Simulation summary

At the ωB97X-D3(BJ) level, the product complex of the gas-phase ligand exchange Ta((CH3)3CN)(N(CH3)2)3 + Si2H6 → TaH((CH3)3CN)(N(CH3)2)2 + CH3N(CH3)SiH2SiH3 (singlet spin state) shows a length of the Ta–N bond that is cleaved in the reaction of 2.38 Å, a Ta–N Mayer BO (bond cleaved in the reaction) of 0.31, a length of the Si–H bond that is cleaved in the reaction of 2.91 Å, a Si–H Mayer BO (bond cleaved in the reaction) of 0.00, a d(Ta–H) for the bond formed by the reaction of 1.83 Å and a Mayer bond order of the Ta–H bond formed in the reaction of 0.94.

At the r2SCAN+rVV10 level, one Pb atom on free-standing graphene with a single C vacancy whose 3 rim atoms are replaced by N (remark: this method missed its lab check) shows a −ΔE_ads at the most stable site, relative to the free atom of 3.84 eV, a saddle-point energy for permeation relative to the free atom of 2.26 eV, an energy relative to bulk Pb at its deepest site of -0.74 eV, an energy relative to bulk Pb at the transition state for passing through of 5.36 eV, a ΔE_min (ref. adatom on pristine sheet) of -3.37 eV and an energy relative to an adatom on the pristine sheet at the transition state for passing through of 2.73 eV.

According to PBEsol (partly with r2SCAN force constants) + Boltzmann transport (3- and 4-phonon and isotope scattering), baddeleyite-type HfO2 (spherical average) (remark: not checked against measurements; the host's anharmonic force constants fit less well than usual) has a phonon thermal conductivity kph at 300 K for a Casimir length of 20 nm of 5.37 W/(m K), a phonon thermal conductivity kph at 300 K for a Casimir length of 100 nm of 8.50 W/(m K) and a phonon thermal conductivity kph at 300 K for a Casimir length of 1000 nm of 11.8 W/(m K).

According to r2SCAN+rVV10, 3-hexyne adsorbed on Co(0001), with a full layer of H in fcc hollows (molecular adsorption, coverage 1.19 nm⁻²) (remark: not checked against measurements; at best metastable, as a reacted form is lower in r2SCAN+rVV10) has an E_ads (negative for stable adsorption) of -0.64 eV.

According to PBEsol + Boltzmann transport with a constant mean free path, BaCu8As4 (I4/m) (r2SCAN-relaxed structure) (remark: the same calculation in r2SCAN missed its lab check; so anisotropic that a polycrystal's value can lie far from the mean) has an ordinary Hall effect (OHE) coefficient in a weak a-axis magnetic field at 295 K (negative for electrons) of 4.97 ×10⁻¹⁰ m³/C, a normal Hall coefficient at 295 K in a weak magnetic field parallel to c (negative for n-type conduction) of 2.17 ×10⁻¹⁰ m³/C and an orientation-averaged normal Hall coefficient at 295 K (low field, negative for n-type conduction) of 4.04 ×10⁻¹⁰ m³/C.

At the r2SCAN+rVV10 level, an Al atom (bonded to O and 2 C, and to O of the surface) of intact adsorbed AlMe2(OiPr) on Mo(110) with half a monolayer of O adsorbed at three-fold hollows in a (2×1) pattern (surface concentration Γ = 0.89 nm⁻²) (remark: at best metastable, as a reacted form is lower) shows a bonded Al–O distance of 1.91 Å, a length of the shortest aluminum–carbon bond of 1.95 Å, a longest Al–C bond length of 1.97 Å, an interatomic distance of the Al-O bond (adsorbate to substrate) of 1.85 Å and a height above the topmost non-hydrogen atom of the adsorbate-free surface of 1.7 Å.

At the rev-vdW-DF2//r2SCAN+rVV10 level, the reaction 1/2 H2(g) → H(surface) on initially bare CoSi2(111), ending in a Si-Co-Si trilayer, after adsorbing 16.4 H per nm² (1.10 nm² cell) (remark: not checked against measurements) shows an avg. reaction energy, zero to current coverage of -0.22 eV and a coverage-averaged reaction energy, 12.8 nm⁻² → this coverage of 0.09 eV.

At the RPBE//rev-vdW-DF2 level, the reaction CH3OH* → CH3* + OH* on Si-terminated MnP-type RhSi(011) (axes b < a < c) (remark: a structure isn't fully relaxed) shows an Ea from the adsorbed reactant of 1.13 eV and a saddle-point energy with respect to the gaseous reactant of 0.81 eV.